Zr₂Co₂SnTe(100) slab (space group I4̄2d, No. 122), no spin by r2SCAN+rVV10 => surface energy per unit area 2.18 J/m2
Mg3Rh4Al (space group I41/amd), (103) surface by r²SCAN => surface energy per unit area 1.97 J/m2
Cu₂ZnGaSi₂P₃S₃(111̄) slab (space group P2, No. 3) by r2SCAN+rVV10 (remark: may be polar) => surface energy per unit area 1.02 J/m2
KGa3SnP4 (space group P3m1), (11-23) surface by r2SCAN+rVV10 (remark: may be polar) => surface energy per unit area 0.96 J/m2
BaSnS₃(011) slab (space group Pnma, No. 62) by r²SCAN => surface energy per unit area 0.40 J/m2
chalcopyrite-type ZnSnP₂(116) slab by r²SCAN => surface energy per unit area 0.91 J/m2
LiZr₃TaN₆(111) slab (space group C2, No. 5) by r²SCAN => surface energy per unit area 1.41 J/m2
MgSi10C10 (space group R3m), (11-26) surface by PBEsol (remark: may be polar) => surface energy per unit area 3.07 J/m2
TiTa4MoAs6 (space group P-6m2), (10-10) surface by r²SCAN => surface energy per unit area 2.03 J/m2
AlAs₇(100) slab (space group P2₁3, No. 198) by r2SCAN+rVV10 (remark: perhaps lowered by a distortion) => surface energy per unit area 0.34 J/m2
CaSe(101̄0) slab (space group P6₃/mmc, No. 194) by r²SCAN => surface energy per unit area 0.69 J/m2
sulvanite Cu₃NbTe₄(100) slab by r²SCAN => surface energy per unit area 0.41 J/m2
Ge₅P₁₂Se₅(101̄) slab (space group P2₁/m, No. 11) by r2SCAN+rVV10 (remark: may be polar) => surface energy per unit area 0.21 J/m2
Si₁₁As₄(201) slab (space group C2/m, No. 12) by r²SCAN => surface energy per unit area 0.87 J/m2
cubic perovskite KBiO₃(310) slab by r²SCAN => surface energy per unit area 0.91 J/m2
MgAuGa (space group P-62m), (30-32) surface by r2SCAN+rVV10 => surface energy per unit area 1.08 J/m2